Calculated properties

TASK run on O interstitial close to the Si(110)/SiO2 interface, 3.2 Å into the amorphous SiO2 from interface 1, bonded to 2 Si at charge 0, bonded to 1 H + 1 Si at charge -2 (remark: one site in one model; its rebonding leaves an atom further out short of a bond; the defect moves or rebonds away from this site; not converged with the cell's size; the same calculation in HSE06 missed its lab check) finished: effective U for charge state -1 = -0.37 eV
RPBE run on isolated Pd(ads) at step B (triangular microfacet) of Zn(0001) (remark: the same calculation in r2SCAN+rVV10 missed its lab check on metal adatoms; a lower site may have been missed; the adatom is metastable, as it's lower once it enters or rearranges the surface) finished: Ead at the lower side of the step edge (isolated-atom reference, negative = stable) = -3.468 eV
CCSD(T)//ωB97X-D3(BJ) run on gas-phase ion-pair formation e⁻ + Ga(SiMe3)Cl2 → Ga(SiMe3)Cl⁺ (rearranged) + Cl⁻ + e⁻ (remark: not checked against measurements) finished: thermodynamic threshold (T = 0 K) = 6.23 eV
DD-PBE0 run on O_i in a-In-Ga-O (In:Ga = 1:5), site whose q = 0 relaxed structure is a peroxide, Ga–O distances 1.97 and 2.01 Å to one O and 1.92 and 2.02 Å to its partner, n-type limit with EF at the CBM, ½O2 reservoir (remark: a learned potential made the glass; not checked against measurements, and a related check on crystals missed; one site in one model; includes a lasting rearrangement of the glass) finished: formation energy at charge -2 = -3.02 eV
r2SCAN meta-GGA run on amorphous oxide with a metal composition of In:Ga:Zn = 3:2:1, 24 Ga atoms, sample 3, generated by quenching, no defect introduced (remark: such values missed their lab check; a learned potential made the glass) finished: mean absolute ⁷¹Ga quadrupolar coupling constant C_Q over all sites = 16.4 MHz, ⁷¹Ga QCC C_Q (mean magnitude over the 14 atoms with oxygen coordination number 4) = 17.0 MHz, ⁷¹Ga QCC C_Q (mean magnitude over the 10 atoms with oxygen coordination number 5) = 15.6 MHz
TASK on r2SCAN geometries run on GaSb (space group F-43m) doped with 5.5×10²⁰ cm⁻³ Ge occupying 3.12% of the Sb sublattice, neutral dopant repeated periodically, cell clamped at the dopant-free r2SCAN+rVV10 lattice, SO coupling ignored (remark: the same calculation in HSE06 missed its lab check) finished: BM shift (undoped host, RBA, same hole density p) = 0.504 eV, m_opt (pristine host, rigid-band model, equal hole density) = 0.306 m₀, bare plasma energy for the same number of holes in the rigid bands of the undoped host = 1.57 eV
ωB97X-D3(BJ) run on SiH2I2 + HN(CH3)2 → SiHI2N(CH3)2 + H2 protolysis transition state in the gas phase, on the singlet potential energy surface finished: H–H bond-forming distance = 1.07 Å, Mayer bond order (MBO) of the H–H bond being formed = 0.45
ωB97M-V/C-PCM//B3LYP-D4 run on oxidation of the Si–Si bond in the silicon cluster model SiF3-SiH2SiH3 by HO2⁻ in aqueous solution, 3 extra explicit H2O, [etchant] = 1 M, multistep oxidation, not the lowest path found (remark: this method missed its lab check; rough, as a constrained structure stands in for a saddle) finished: ΔG‡(25 °C, largest rise from reactants or any earlier minimum) = 44.2 kJ/mol
r2SCAN+rVV10 run on a free-standing (101) film of 5 cation layers cut from tetragonal (P42/nmc) ZrO2, indexed on a 3.6 × 3.6 × 5.2 Å cell, with 4 × (O replaced by 2 F) on each face per 45 Å² cell (remark: not checked against measurements; it may have no barrier to the lower form; only metastable) finished: E_rel with respect to the lowest minimum located for this film = 34 meV per cation, magnitude of the vacuum-level step across the film = 0.02 eV, change in ionization potential relative to the bare film (from the bulk VBM, averaged over both surfaces) = 0.76 eV
RPBE + transition-state theory with a kT/h prefactor run on regular Si-O bond near the interface of HfO2/SiO2 on Si(110), 1.0 Å into the amorphous SiO2 from interface 1, the upper (110) face of Si against SiO2, total charge 0, reaction: among the atoms of Si-O + H2, a step that breaks H-H and forms O-H and Si-H (remark: one path at one site in one model; a more direct path may be much lower; may include a change elsewhere in the stack; not checked against measurements) finished: log10 kr (s⁻¹, ZPE-corrected, T = 125 °C) = 9.3, log10 kr (s⁻¹, ZPE-corrected, T = 400 °C) = 11.0
HSE06 hybrid DFT run on BN [F-43m], B-on-N antisite defect (B_N), charge +3, spin 1/2, about C1 symmetry, nucleus: N with 5 B at 1.58 to 1.71 Å, 1.7 Å from the atom with the most spin (remark: this charge is never the stable one) finished: nitrogen-14 hyperfine interaction tensor eigenvalue closest to zero = 5.04 MHz, intermediate-magnitude principal value of the ¹⁴N hyperfine tensor = 5.07 MHz, principal ¹⁴N hyperfine coupling constant of largest magnitude = 12.1 MHz, core spin-polarisation contribution to the ¹⁴N Fermi contact term = -1.74 MHz
r2SCAN-D4//ωB97X-D3(BJ) run on gas-phase dissociative ionization e⁻ + Mg(SMe)2 → Mg(SMe) + SMe⁺ (rearranged) + 2 e⁻ (remark: not checked against measurements) finished: thermodynamic threshold (T = 0 K) = 11.02 eV